## Zr2HfS5Te (space group No. 1), -2% equibiaxial strain in (001)
HSE06+D3 results
d_max from Hf to its first coordination shell: 2.524 angstrom
out-of-plane strain normal to (001): 0.737 %

## hafnium aluminum germanide HfAlGe (space group No. 63), +0.75% equibiaxial strain in (001)
r²SCAN results
d_max from Hf to its first coordination shell: 3.319 angstrom
out-of-plane strain normal to (001): -0.672 %

## hafnium digermanide (space group No. 63), uniaxial [100] strain of -1.5%
r²SCAN results
d_max from Hf to its first coordination shell: 3.116 angstrom
strain averaged over the two transverse directions: 0.439 %

## hafnium trisulfide (space group No. 11), uniaxial [010] strain of +1%
HSE06+D3 results
d_max from Hf to its first coordination shell: 2.693 angstrom
strain averaged over the two transverse directions: -0.223 %

## ordered Hf0.75Zr0.25PdGe (space group No. 8), uniaxial [100] strain of -1%
r²SCAN results
d_max from Hf to its first coordination shell: 3.303 angstrom
strain averaged over the two transverse directions: 0.250 %

## hafnium zirconium gallium antimonide HfZr5GaSb2 (space group No. 38), -3% equibiaxial strain in (001)
r²SCAN results
d_max from Hf to its first coordination shell: 3.374 angstrom
out-of-plane strain normal to (001): 2.479 %

## intermetallic HfZrNi2Au (space group No. 65), -1% equibiaxial strain in (001)
r²SCAN results
d_max from Hf to its first coordination shell: 2.656 angstrom
out-of-plane strain normal to (001): 1.169 %

## intermetallic HfMnAu6 (space group No. 12), uniaxial [010] strain of +1.2%
PBEsol results
d_max from Hf to its first coordination shell: 2.944 angstrom
strain averaged over the two transverse directions: -0.497 %

## VNbHf2O8F2 (space group No. 8), at p = 4 GPa
r²SCAN results
remark: doubtful: a label or description may not fit the structure that was computed
d_max from Hf to its first coordination shell: 2.281 angstrom

## hafnium tin oxide HfSn3O8 (space group No. 65), -1.5% equibiaxial strain in (100)
PBEsol results
d_max from Hf to its first coordination shell: 2.065 angstrom
out-of-plane strain normal to (100): 0.674 %

## Hf3Zr2N4 (space group C2/m), at 7.5 GPa
r²SCAN results
d_max from Hf to its first coordination shell: 2.262 angstrom
relative change in volume ΔV/V_0: -2.987 %

## orthorhombic-I hafnia, uniaxial [100] strain of +2%
r²SCAN results
d_max from Hf to its first coordination shell: 2.206 angstrom
strain averaged over the two transverse directions: -0.459 %

## titanium hafnium tantalum silicide TiHf2TaSi4 (space group No. 47), uniaxial [100] strain of -0.75%
r²SCAN results
d_max from Hf to its first coordination shell: 3.047 angstrom
strain averaged over the two transverse directions: 0.223 %

## hafnium aluminum fluoride HfAl2F8 (space group No. 12), +2% equibiaxial strain in (010)
HSE06 results
d_max from Hf to its first coordination shell: 2.005 angstrom
out-of-plane strain normal to (010): -0.622 %

## hafnium orthosilicate (space group No. 65), +1.2% equibiaxial strain in (010)
HSE06 results
d_max from Hf to its first coordination shell: 2.087 angstrom
out-of-plane strain normal to (010): -0.180 %

## intermetallic HfRh5 (space group No. 65), at p = 6 GPa
r²SCAN results
d_max from Hf to its first coordination shell: 2.767 angstrom
relative change in volume ΔV/V_0: -2.243 %

## ordered Hf0.75Ti0.25TaSi (space group No. 38), uniaxial [010] strain of -3%
r²SCAN results
d_max from Hf to its first coordination shell: 2.773 angstrom
strain averaged over the two transverse directions: 0.422 %

## HfPtGe (space group Pnma)
r²SCAN results
d_max from Hf to its first coordination shell: 3.473 angstrom

## intermetallic Hf2Ti2In (space group No. 47), -2% equibiaxial strain in (001)
r²SCAN results
d_max from Hf to its first coordination shell: 3.405 angstrom
out-of-plane strain normal to (001): 2.172 %

## cerium copper hafnium nitride CeCuHf2N4 (space group No. 63), +0.8% equibiaxial strain in (001)
PBEsol results
d_max from Hf to its first coordination shell: 2.332 angstrom
out-of-plane strain normal to (001): -0.454 %

## intermetallic Ti12HfIn3 (space group No. 44), at p = 3 GPa
r²SCAN results
d_max from Hf to its first coordination shell: 2.954 angstrom
relative change in volume ΔV/V_0: -2.491 %

## Hf3Co6B3Si2Ge (space group Fmm2)
r²SCAN results
d_max from Hf to its first coordination shell: 3.066 angstrom

## hafnium indium phosphide Hf3InP (space group No. 63), uniaxial [010] strain of +0.8%
r²SCAN results
d_max from Hf to its first coordination shell: 2.506 angstrom

## yttrium hafnium oxide Y2HfO5 (space group No. 63), +2.4% equibiaxial strain in (001)
r²SCAN results
d_max from Hf to its first coordination shell: 2.183 angstrom
out-of-plane strain normal to (001): -1.504 %

## intermetallic HfSc2Pt2Ag3 (space group No. 38), at p = 20 GPa
r²SCAN results
d_max from Hf to its first coordination shell: 2.645 angstrom
relative change in volume ΔV/V_0: -12.00 %

## ordered Hf0.25Ti0.75O2 (space group No. 8), +2% equibiaxial strain in (100)
r²SCAN results
d_max from Hf to its first coordination shell: 2.104 angstrom
out-of-plane strain normal to (100): -2.473 %

## HfNi2Ru4Zn (space group Amm2), -0.75% biaxial strain in the (001) plane
r²SCAN results
d_max from Hf to its first coordination shell: 2.755 angstrom
out-of-plane strain normal to (001): 0.918 %

## hafnium tungsten selenide HfWSe4 (space group No. 10), +2.25% equibiaxial strain in (001)
r2SCAN+rVV10 results
d_max from Hf to its first coordination shell: 2.663 angstrom
out-of-plane strain normal to (001): -1.299 %

## ordered Hf0.5Zr0.5S1.25Te0.75 (space group No. 6), uniaxial [001] strain of -1.2%
r2SCAN+D3(BJ) results
d_max from Hf to its first coordination shell: 2.887 angstrom
strain averaged over the two transverse directions: 0.260 %

## HfIn2Br2I4 (space group No. 12), -3% equibiaxial strain in (100)
HSE06 results
d_max from Hf to its first coordination shell: 2.840 angstrom
out-of-plane strain normal to (100): 2.923 %